DFT results

HSE06 gives the (111) surface plane of orthorhombic GaLaOS₂ (Pbcm) (outermost layer GaS₂, subsurface O, from the bulk band edges) an electron affinity of 3.26 eV. r²SCAN predicts that the (100) surface plane of orthorhombic BaCuO₆Se₂ (Pmn2₁) (outermost layer Cu, subsurface 2 O, from the bulk band edges) has an electron affinity of 5.09 eV. r²SCAN gives the (0001) surface of LaIr3Si7 (R-3c) (ending in La over 3 Si, from the bulk band edges) an electron affinity of 2.81 eV. HSE06 gives the (110) surface plane of tetragonal Ga₂SeSi (I-42d) (outermost layer Ga, subsurface SiSe, from the bulk band edges) an electron affinity of 3.65 eV. HSE06 gives the (21-30) surface of Mg3ReH7 (P63/mmc) (ending in half a plane of H over 2 H (out of Mg2H3), Mg2H (out of Mg2H3), half a plane of H and Mg2Re2, from the bulk band edges) an electron affinity of 1.68 eV. HSE06 predicts that the (110) surface of forsterite (Mg2SiO4) (Pnma) (ending in 2 O over SiO, from the bulk band edges) has an electron affinity of 2.47 eV. r²SCAN gives the (100) surface plane of orthorhombic GeN₆Sr₇ (Pbcn) (outermost layer Sr, subsurface Sr and N, from the bulk band edges) an electron affinity of 0.26 eV. HSE06 predicts that the (031) surface plane of orthorhombic F₃Tl (Pnma) (outermost layer Tl, subsurface 2 F, from the bulk band edges) has an electron affinity of 7.18 eV. HSE06 gives the (010) surface plane of orthorhombic PSbSr₃ (Pnma) (outermost layer half a plane of SrSb, subsurface Sr, from the bulk band edges) an electron affinity of 2.30 eV. HSE06 gives the (001) surface of Sr2RhO3 (Immm) (ending in O over Sr, from the bulk band edges) an electron affinity of 1.60 eV. r²SCAN predicts that the (10-2) surface plane of monoclinic IrO₆Y₂ (P2₁/c) (outermost layer O, subsurface O and Y, from the bulk band edges) has an electron affinity of 5.77 eV. r²SCAN+U gives the (110) surface plane of betaII-Li₂MnO₄Si (outermost layer Mn, subsurface O, from the bulk band edges) an electron affinity of 0.88 eV. HSE06 gives the (0001) surface plane of hexagonal MoSe₂ (P-6m2) (outermost layer Se, subsurface Mo, from the bulk band edges) an electron affinity of 3.84 eV. HSE06 predicts that the (001) surface plane of beta-MgMoO₄ (outermost layer 2 O, subsurface Mg (out of MgO) and 2 O, from the bulk band edges) has an electron affinity of 3.50 eV. r²SCAN gives the (010) surface of SrCaYBiO6 (P-1) (ending in O over O and SrO, from the bulk band edges) an electron affinity of 3.83 eV. r²SCAN predicts that the (100) surface of rock-salt SrO (Fm-3m) (ending in SrO over SrO, from the bulk band edges) has an electron affinity of 0.14 eV. In the lab, SrO (Fm-3m) shows an electron affinity of 1 eV. HSE06 predicts that the (110) surface of In3Al5O12 (Ia-3d) (ending in half a plane of Al over O, from the bulk band edges) has an electron affinity of 4.15 eV. r²SCAN predicts that the (111) surface of SrGa2B2O7 (Cmcm) (ending in half a plane of O over GaB, O, half a plane of O and O, from the bulk band edges) has an electron affinity of 3.27 eV. HSE06 gives the (0001) surface of dolomite-type SrSn(BO3)2 (R-3) (ending in half a plane of Sr over BO3, from the bulk band edges) an electron affinity of -0.53 eV. HSE06 predicts that the (001) surface of K4Mo2O6S2·3H2O (C2/c) (ending in OH over K, from the bulk band edges) has an electron affinity of 2.32 eV. HSE06 gives the (100) surface plane of monoclinic Ge₇Si₉ (Pm) (outermost layer Ge₃Si, subsurface GeSi₃, from the bulk band edges) an electron affinity of 4.06 eV. HSE06 predicts that the (110) surface plane of orthorhombic AlLa₃O₆ (Cmc2₁) (outermost layer O, subsurface La and O, from the bulk band edges) has an electron affinity of -0.19 eV. r²SCAN predicts that the (110) surface of TiO2-II (Pbcn) (ending in O over Ti, from the bulk band edges) has an electron affinity of 4.58 eV. When TiO2 (phase not stated) is measured, the electron affinity is 4.8 eV (single crystal, (110) face, derived from measured work function minus bulk Fermi level depth, UPS and conductivity). r²SCAN gives the (001) surface plane of monoclinic LaO₁₂Y₇ (C2/c) (outermost layer O, subsurface YO, O and LaY, from the bulk band edges) an electron affinity of 0.30 eV. r²SCAN predicts that the (100) surface of FeGa3 (P42/mnm) (ending in half a plane of Ga over FeGa2, from the bulk band edges) has an electron affinity of 4.03 eV. HSE06 predicts that the (11-2) surface plane of monoclinic Fe₂O₅Ti (C2/c) (outermost layer O, subsurface O, from the bulk band edges) has an electron affinity of 4.66 eV. HSE06 predicts that the (100) surface plane of monoclinic In₄P₆S₁₈ (P2₁/c) (outermost layer 9 S, subsurface 3 P, from the bulk band edges) has an electron affinity of 4.31 eV. HSE06 gives the (001) surface plane of monoclinic BiGdO₄ (P2₁/c) (outermost layer O, subsurface GdO, from the bulk band edges) an electron affinity of 5.05 eV. HSE06 gives the (001) surface plane of β-O₉P₂Zr₂ (outermost layer O, subsurface P, from the bulk band edges) an electron affinity of 5.02 eV. r²SCAN predicts that the (110) surface of Zn4SeS3 (P-43m) (ending in Zn2S2 over Zn2SeS, from the bulk band edges) has an electron affinity of 3.77 eV. HSE06 predicts that the (001) surface plane of orthorhombic Cu₂MgS₂Se₂Si (Fmm2) (outermost layer half a plane of Cu, subsurface 2 Se, from the bulk band edges) has an electron affinity of 3.07 eV. HSE06 predicts that the (11-20) surface of Er3CuSiS7 (P63) (ending in Er (out of ErS) over Er, S (out of ErS) and 2 S, from the bulk band edges) (remark: 4f levels left out) has an electron affinity of 1.92 eV.